According to r2SCAN, harmonic, kyawthuite (BiSbO4) (C2/c) has a highest vibrational frequency at Γ including longitudinal-transverse optical splitting of 774 cm-1. At the r2SCAN+rVV10 level, Ta4AlC3 (P63/mmc) (remark: the same as without the splitting, since it is a metal in r²SCAN+rVV10) shows a highest vibrational frequency at Γ including longitudinal-transverse optical splitting of 721 cm-1. At the BLYP level, α-Mg (remark: the same as without the splitting, since it has no polar mode) shows a highest vibrational frequency at Γ including longitudinal-transverse optical splitting of 221 cm-1. According to r2SCAN meta-GGA, rock-salt SrSe has a highest vibrational frequency at Γ including longitudinal-transverse optical splitting of 202 cm-1 and an ωLO(q → 0) of 202 cm-1. In experiments on it, the zone-centre LO phonon is 201 cm⁻¹. According to rev-vdW-DF2, inverse spinel Fe3O4 (remark: the same as without the splitting, since it is a metal in rev-vdW-DF2) has a highest vibrational frequency at Γ including longitudinal-transverse optical splitting of 613 cm-1. According to r2SCAN+D3, KF (Fm-3m) has a highest vibrational frequency at Γ including longitudinal-transverse optical splitting of 332 cm-1 and an ωLO(q → 0) of 332 cm-1. In the lab, it shows a zone-centre LO phonon of 326 cm⁻¹ (cubic). At the BLYP level, tetragonal Cu2ZnSnSe4 (I-42m) (remark: the same as without the splitting, since it is a metal in BLYP) shows a highest vibrational frequency at Γ including longitudinal-transverse optical splitting of 198 cm-1. According to BLYP, yttrium aluminum garnet (Y3Al5O12) has a highest vibrational frequency at Γ including longitudinal-transverse optical splitting of 820 cm-1. According to PBE+U, sulvanite Cu3VS4 has a highest vibrational frequency at Γ including longitudinal-transverse optical splitting of 444 cm-1. At the r2SCAN+D4 level, layered LiCoO2 (R-3m) shows a highest vibrational frequency at Γ including longitudinal-transverse optical splitting of 691 cm-1. At the r2SCANh level, alpha-KLuW2O8 shows a highest vibrational frequency at Γ including longitudinal-transverse optical splitting of 963 cm-1. According to revPBE, cubic SrTiO3 (Pm-3m) has a highest vibrational frequency at Γ including longitudinal-transverse optical splitting of 711 cm-1.